Computed values

According to GLLB-SC, KO3Br (#160) (+2.4% biaxial strain parallel to (0001)) has an average electron effective mass of 0.75 m0. According to LDA, rock-salt SrS (Fm-3m) (+3.6% uniaxial strain along [111], other dimensions held) has an E_strain of 8.541 meV/atom and a uniaxial tensile stress (negative in compression) of 3.306 GPa. At the PET-OMAD-S (machine-learned potential) level, delafossite LaCuO2 (R-3m) shows a G_VRH of 17.08 GPa, a polycrystalline Young's modulus (Hill) of 48.82 GPa, an elastic stiffness coefficient c11 of 147.2 GPa, an elastic stiffness coefficient c12 of 108.1 GPa, an elastic stiffness coefficient c13 of 83.85 GPa and an elastic stiffness coefficient c33 of 190.6 GPa. According to RPBE, TiMoN (#160) has a heat of formation of -0.7 eV atom⁻¹.